crystal	space group	case	functional	remark	result
TiAg<sub>2</sub>Pt	P4/mmm	-	PET-OMat-S (machine-learned potential)	-	volume 16.9 Å3/atom
TlVF<sub>8</sub>	Amm2	+1% [001] uniaxial strain	M06-SX	-	theoretical E<sub>g</sub> 3.80 eV
Fe<sub>4</sub>Co<sub>2</sub>SiGe	P-4m2	+4.5% shear deformation between [001] and [100]	r2SCAN meta-GGA	-	D(E) averaged from about 0.2 eV below to about 0.2 eV above E<sub>F</sub> 0.607 states/eV per atom; spin polarization near E<sub>F</sub> -28.87 %; largest atomic spin magnetic moment 2.825 μB; energy relative to the unstrained structure 10.55 meV atom⁻¹; shear stress σ<sub>s</sub> 6.749 GPa
Ba<sub>4</sub>Zn<sub>2</sub>PNAs<sub>2</sub>	Pm	-	r2SCAN meta-GGA	-	lattice parameter a 7.346 angstrom; unit cell dimension b 4.293 angstrom; cell parameter along the c axis 9.564 angstrom; mass per unit volume 5.032 g/cm³; mean distance to the closest neighbouring atom 2.502 angstrom; angle β between the conventional lattice vectors a and c 106.8 degrees
Hf<sub>3</sub>Zr<sub>3</sub>RuSb<sub>2</sub>	P-62m	-	HSE06 hybrid DFT	doubtful: it includes the strain energy of another functional's geometry	heat of formation -0.70 eV per atom
Ti<sub>5</sub>WMn<sub>4</sub>	P4/mmm	external pressure of 8 GPa	MACE-MPA-0 (machine-learned potential)	-	volume 13.2 Å3/atom
BaCuPO<sub>4</sub>	I-4	-	PBEsol+D3(BJ)	-	effective mass of electrons 0.52 m_e
PbHgSSe	P2/m	-	r2SCAN meta-GGA	-	heat of formation -0.34 eV per atom
α-CO	-	-	r²SCAN+D3(BJ)	-	volume 19.9 Å3/atom
Ti<sub>2</sub>Mo<sub>5</sub>	C2/m	-	EAM (force field)	-	lowest zone-centre optic mode frequency (negative when imaginary) 136.1 cm^-1
HfZrCo<sub>2</sub>Pt<sub>2</sub>Zn<sub>2</sub>	P-4m2	-	SevenNet-l3i5 (machine-learned potential)	without LO-TO splitting	highest phonon wavenumber at q = 0 (without LO–TO splitting) 176 cm^-1
Fe6Al2PN	C2/m	-	HSE06 hybrid DFT	-	theoretical E<sub>g</sub> 0.00 eV